PBE run on KCuH3 (space group I4/mcm), -1.5% biaxial strain in the (001) plane finished: lowest ω_opt(Γ) (< 0 if imaginary) = -425.9 1/cm
revTPSS run on B2 AlRu (space group Pm3̄m) finished: average DOS within approximately ±0.2 eV of the Fermi level = 0.791 states/eV per atom, mean Fermi speed = 5.566 10⁵ m/s
GLLB-SC run on orthorhombic Ga₃AlPAs₃ (space group Amm2), under uniaxial strain of +0.8% in the [010] direction finished: reciprocal of the direction-averaged inverse hole effective mass = 0.166 m_0
PBEsol run on In₃GaSe₃S, 2D slab, under an in-plane biaxial strain of -1.5% finished: reciprocal of the direction-averaged inverse hole effective mass = 0.290 m_0, E_strained − E_unstrained = 3.676 meV/atom, average in-plane stress (tensile positive) = -1.236 N/m